the study of doping limits (r2SCAN, against HSE06's band edges) gives enargite-type Cu3PSe4 a VBM-referenced Fermi energy at the hole-doping limit of -1.00 eV and an n-type doping limit below the conduction band minimum of 0.59 eV.
the study of doping limits (r2SCAN, against HSE06's band edges) gives RbPrO2 (space group R-3m) a VBM-referenced Fermi energy at the hole-doping limit of 0.79 eV and an n-type doping limit below the conduction band minimum of 0.61 eV.
the study of doping limits (r2SCAN+rVV10, against HSE06's band edges) predicts that ZnCdMg4Te2Se4 (space group P21) has a VBM-referenced Fermi energy at the hole-doping limit of -0.44 eV, an n-type doping limit below the conduction band minimum of 0.11 eV and a larger of the doping-limit offsets EC − E_lim(n) and E_lim(p) − EV of 0.11 eV.
the study of doping limits (r2SCAN+rVV10, against HSE06's band edges) gives Ga3InTe4 (space group P3m1) a VBM-referenced Fermi energy at the hole-doping limit of -0.69 eV.
the study of doping limits (r2SCAN, against HSE06's band edges) gives chalcopyrite GaInSb2 a VBM-referenced Fermi energy at the hole-doping limit of -0.76 eV and an n-type doping limit below the conduction band minimum of -0.61 eV.
the study of doping limits (r2SCAN, against HSE06's band edges) gives SnGe9 (space group I-4) a VBM-referenced Fermi energy at the hole-doping limit of -1.54 eV and an n-type doping limit below the conduction band minimum of -0.63 eV.
the study of doping limits (r2SCAN+rVV10, against HSE06's band edges) gives Cd3TeSe2 (space group I-4m2) a VBM-referenced Fermi energy at the hole-doping limit of -0.16 eV and an n-type doping limit below the conduction band minimum of -0.69 eV.
the study of doping limits (r2SCAN, against HSE06's band edges) gives CdNdAsO (space group R-3m) a VBM-referenced Fermi energy at the hole-doping limit of -0.69 eV.
the study of doping limits (r2SCAN+rVV10, against HSE06's band edges) predicts that PbCaN2 (space group R-3m) has a VBM-referenced Fermi energy at the hole-doping limit of 0.83 eV and an n-type doping limit below the conduction band minimum of 0.35 eV.
the study of doping limits (r2SCAN, against HSE06's band edges) predicts that Au2ZnO4 (space group C2/m) has a VBM-referenced Fermi energy at the hole-doping limit of 0.41 eV and an n-type doping limit below the conduction band minimum of -0.01 eV.
the study of doping limits (r2SCAN+rVV10, against HSE06's band edges) predicts that BaCaSi (space group P4/nmm) has a VBM-referenced Fermi energy at the hole-doping limit of -0.21 eV and an n-type doping limit below the conduction band minimum of -1.17 eV.
the study of doping limits (r2SCAN+rVV10, against HSE06's band edges) predicts that InLuSe2 (space group R-3m) has a VBM-referenced Fermi energy at the hole-doping limit of -0.69 eV and an n-type doping limit below the conduction band minimum of 0.95 eV.
the study of doping limits (r2SCAN, against HSE06's band edges) gives Nd2GaIrO6 (space group P21/c) a VBM-referenced Fermi energy at the hole-doping limit of -1.57 eV and an n-type doping limit below the conduction band minimum of 2.08 eV.
the study of doping limits (r2SCAN+rVV10, against HSE06's band edges) predicts that Zn3HgTe4 (space group Pm) has a VBM-referenced Fermi energy at the hole-doping limit of -0.65 eV and an n-type doping limit below the conduction band minimum of 0.47 eV.
the study of doping limits (r2SCAN+rVV10, against HSE06's band edges) predicts that Sr6Mg2As2Te5 (space group R-3m) has a VBM-referenced Fermi energy at the hole-doping limit of 0.03 eV and an n-type doping limit below the conduction band minimum of -0.34 eV.
the study of doping limits (r2SCAN, against HSE06's band edges) gives HgSO4 (space group Pmn21) a VBM-referenced Fermi energy at the hole-doping limit of 0.84 eV and an n-type doping limit below the conduction band minimum of 0.40 eV.
the study of doping limits (r2SCAN, against HSE06's band edges) gives W2ZnSrNa8N8 (space group C2) a VBM-referenced Fermi energy at the hole-doping limit of 1.11 eV, an n-type doping limit below the conduction band minimum of 1.03 eV and a lower of the n-type and p-type doping limits of 1.03 eV.
the study of doping limits (r2SCAN+rVV10, against HSE06's band edges) gives Rh2MgS4 (space group Fd-3m) a VBM-referenced Fermi energy at the hole-doping limit of 0.18 eV and an n-type doping limit below the conduction band minimum of 0.28 eV.
the study of doping limits (r2SCAN, against HSE06's band edges) predicts that Ca3HgO6 (space group C2) has a VBM-referenced Fermi energy at the hole-doping limit of -0.46 eV and an n-type doping limit below the conduction band minimum of 0.82 eV.
the study of doping limits (r2SCAN+rVV10, against HSE06's band edges) gives AlBePSe (space group P3m1) a VBM-referenced Fermi energy at the hole-doping limit of 0.46 eV, an n-type doping limit below the conduction band minimum of 0.98 eV and a lower of the n-type and p-type doping limits of 0.46 eV.
the study of doping limits (r2SCAN, against HSE06's band edges) predicts that AlCuS2 (space group P-4m2) has a VBM-referenced Fermi energy at the hole-doping limit of -0.33 eV and an n-type doping limit below the conduction band minimum of 1.25 eV.
the study of doping limits (r2SCAN, against HSE06's band edges) gives MgSe (space group P42/mnm) a VBM-referenced Fermi energy at the hole-doping limit of 0.42 eV, an n-type doping limit below the conduction band minimum of -0.62 eV and a larger of the doping-limit offsets EC − E_lim(n) and E_lim(p) − EV of 0.42 eV.
the study of doping limits (r2SCAN+rVV10, against HSE06's band edges) predicts that In2TeO6 (space group P321) has a VBM-referenced Fermi energy at the hole-doping limit of 1.47 eV and an n-type doping limit below the conduction band minimum of -1.34 eV.
the study of doping limits (r2SCAN, against HSE06's band edges) gives Si6O11S2 (space group C2) a VBM-referenced Fermi energy at the hole-doping limit of -0.82 eV.